AuCu6In2 (space group C2/m) by hybrid DFT (HSE06) => density of states within about 0.4 eV of the Fermi level 0.239 states/eV per atom
Hf2Ti4In2C (space group I4/mmm, no. 139), neutral antisite titanium on the hafnium sublattice (Ti_Hf), simulation box of 36 atoms by hybrid DFT (HSE06) => density of states within about 0.4 eV of the Fermi level 0.638 states/eV per atom
V2WNi (space group P4/mmm, no. 123) by r2SCAN+rVV10 => density of states within about 0.4 eV of the Fermi level 1.131 states/eV per atom
hexagonal Ti3Sn by mBEEF => density of states within about 0.4 eV of the Fermi level 1.117 states/eV per atom
Ag4In5 (space group C2/m) by SCAN+rVV10 => density of states within about 0.4 eV of the Fermi level 0.300 states/eV per atom
LuCoH3 (space group Cmcm, no. 63), neutral vacancy on the cobalt sublattice (V_Co), simulation box of 30 atoms by r2SCAN+rVV10 => density of states within about 0.4 eV of the Fermi level 0.171 states/eV per atom, spin polarisation near the Fermi level 34.23 %, net spin moment of the cell 5.048 μB, largest spin moment on one atom 1.194 μB
FeGa (space group R-3m), Pb substituting for Fe (site 1 of 3), 1 in 13 by DFT (PBEsol) => density of states within about 0.4 eV of the Fermi level 0.707 states/eV per atom, spin polarisation near the Fermi level -47.28 %, net spin moment of the cell 23.04 μB, largest spin moment on one atom 2.111 μB
ScPt5Pd2 (space group C2/m, no. 12) by hybrid DFT (HSE06) => density of states within about 0.4 eV of the Fermi level 0.657 states/eV per atom
FeNb2S6, neutral vacancy on the sulfur sublattice (V_S) (site 2 of 3) in a sheet, simulation box of 27 atoms by hybrid DFT (HSE06) => density of states within about 0.4 eV of the Fermi level 0.128 states/eV per atom, spin polarisation near the Fermi level -19.15 %, net spin moment of the cell 6.931 μB, largest spin moment on one atom 3.184 μB
Sr2YS3 (space group P-3m1, no. 164), neutral vacancy on the sulfur sublattice (V_S) (next to 6 Sr), simulation box of 24 atoms by hybrid DFT (HSE06) => density of states within about 0.4 eV of the Fermi level 0.241 states/eV per atom
Fe5Si3 (space group P63/mcm), W substituting for Fe (15-fold site), 1 in 20 by DFT (r2SCAN) => density of states within about 0.4 eV of the Fermi level 0.545 states/eV per atom, spin polarisation near the Fermi level -45.97 %, net spin moment of the cell 37.65 μB, largest spin moment on one atom 2.885 μB
YbCuAs2 (space group P4/nmm, no. 129) by DFT (PBEsol) => density of states within about 0.4 eV of the Fermi level 2.110 states/eV per atom
Ba2TaRuO6 (space group Cmmm, no. 65) by HSEsol => density of states within about 0.4 eV of the Fermi level 0.055 states/eV per atom, spin polarisation near the Fermi level -99.75 %, largest spin moment on one atom 0.659 μB
WSiC2 (space group R3m), Sb substituting for W (site 2 of 4), 6.25% Sb by DFT (PBEsol) => density of states within about 0.4 eV of the Fermi level 0.336 states/eV per atom
Fe4Pt3Ni7 (space group P4/mmm, no. 123), manganese atom occupying a nickel lattice site (Mn_Ni) (site 1 of 4), x_Mn = 14.3% by DFT-LDA => density of states within about 0.4 eV of the Fermi level 1.238 states/eV per atom, spin polarisation near the Fermi level -18.04 %, net spin moment of the cell 15.54 μB, largest spin moment on one atom 2.577 μB
Sc5Si2Bi (space group Fmmm), neutral Si-on-Bi antisite, 32-atom cell by r2SCAN+D3(BJ) => density of states within about 0.4 eV of the Fermi level 1.066 states/eV per atom
Ba2Pt5Si (space group I4mm), In substituting for Si, 1 in 4 by hybrid DFT (HSE06) => density of states within about 0.4 eV of the Fermi level 0.294 states/eV per atom
Pt2B (space group Fddd, no. 70), neutral vacancy on the platinum sublattice (V_Pt), simulation box of 24 atoms by hybrid DFT (HSE06) => density of states within about 0.4 eV of the Fermi level 0.215 states/eV per atom
ScHfPt6 (space group P4/mmm), neutral H interstitial, 32-atom cell by BEEF-vdW => density of states within about 0.4 eV of the Fermi level 0.373 states/eV per atom
Zr3TiN4 (space group C2/m), O substituting for N (next to 2 Ti and 4 Zr), 6.25% O by DFT (PBEsol) => density of states within about 0.4 eV of the Fermi level 0.371 states/eV per atom
TiNbWAl5 (space group P4/mmm, no. 123), rhenium atom occupying a tungsten lattice site (Re_W), 1 out of 4 by DFT (PBEsol) => density of states within about 0.4 eV of the Fermi level 0.609 states/eV per atom
Ba2YZrO6 (space group C2/m, no. 12), neutral antisite zirconium on the barium sublattice (Zr_Ba), simulation box of 30 atoms by hybrid DFT (HSE06) => density of states within about 0.4 eV of the Fermi level 0.457 states/eV per atom
Y2Ir4RhB4 (space group Fmmm, no. 69), neutral vacancy on the iridium sublattice (V_Ir) (site 2 of 2), simulation box of 33 atoms by DFT (PBEsol) => density of states within about 0.4 eV of the Fermi level 0.268 states/eV per atom
LaInAl (space group Pnma, no. 62), neutral antisite indium on the lanthanum sublattice (In_La), simulation box of 24 atoms by r2SCAN+D3(BJ)+SOC => density of states within about 0.4 eV of the Fermi level 0.594 states/eV per atom
Sc2IrAl (space group Fm-3m, no. 225), hafnium atom occupying a scandium lattice site (Hf_Sc), 1 out of 16 by vdW-DF => density of states within about 0.4 eV of the Fermi level 0.457 states/eV per atom
Pt3Ag2 (space group P1, no. 1), lead atom occupying a silver lattice site (Pb_Ag) (site 3 of 4), 1 out of 12 by DFT (PBEsol) => density of states within about 0.4 eV of the Fermi level 0.770 states/eV per atom
Au4InBiSb2 (space group I4/mmm, no. 139), silver atom occupying a bismuth lattice site (Ag_Bi), 1 out of 4 by GAM => density of states within about 0.4 eV of the Fermi level 0.482 states/eV per atom
Mg2Pd (space group I41/amd, no. 141), neutral vacancy on the magnesium sublattice (V_Mg) (6-fold site), simulation box of 48 atoms by DFT (PBEsol) => density of states within about 0.4 eV of the Fermi level 0.391 states/eV per atom
PtNi5GeSi5 (space group Pm, no. 6) by DFT (PBEsol) => density of states within about 0.4 eV of the Fermi level 0.283 states/eV per atom
Sr2Fe3O3S2 (space group Pbam, no. 55), nitrogen atom occupying a sulfur lattice site (N_S), 1 out of 8 by DFT (PBEsol) => density of states within about 0.4 eV of the Fermi level 0.543 states/eV per atom, spin polarisation near the Fermi level -46.94 %, net spin moment of the cell 42.45 μB, largest spin moment on one atom 3.179 μB
TiTaNi2Si2 (space group Amm2, no. 38), neutral vacancy on the silicon sublattice (V_Si) (10-fold site), simulation box of 24 atoms by hybrid DFT (HSE06) => density of states within about 0.4 eV of the Fermi level 0.446 states/eV per atom
HfZrSbAs (space group P63mc, no. 186), tantalum atom occupying a zirconium lattice site (Ta_Zr), 1 out of 8 by r2SCAN+SOC => density of states within about 0.4 eV of the Fermi level 0.286 states/eV per atom